Calculated properties

[PET-OMat-S (machine-learned potential)] intermetallic ZnZr₂ (space group I4/mmm), (101) face, film 9.5 angstroms in thickness: surface energy γ = 1.66 J/m²
[MACE-MPA-0 (machine-learned potential)] intermetallic NbCo₂Al (space group P4/mmm), (110) face, film 4.0 angstroms in thickness: surface energy γ = 1.96 J/m²
[optB88-vdW] titanium oxide TiO₂ (space group Pnma), (001) face, film 4.5 angstroms in thickness (remark: doubtful: it includes the strain energy of another functional's geometry): surface energy γ = 0.82 J/m²; vs measured: TiO2 (rutile, P42/mnm): mean surface energy = 2.2 J/m² (anhydrous surface)
[DFT-PBEsol] nickeline (NiAs), (11-20) face, film 11.0 angstroms in thickness: surface energy γ = 1.19 J/m²